We ran optB88-vdW//r2SCAN+rVV10 on tetrakis(dimethylamido)hafnium adsorbed on a full inhibitor layer of methanesulfonic acid (bound by MeSO3H + OH* → CH3SO3* + H2O; 3.4 per nm²) on amorphous SiO2 with 4.1 OH per nm² (1.45 nm² cell) (remark: not checked against measurements; one patch of a glass that a learned potential made; the adsorbed precursor has a lower state, perhaps behind a barrier; the slab has a lower form) and found that its E$_{ads}$ of the molecule (negative = bound) is -1.09 eV.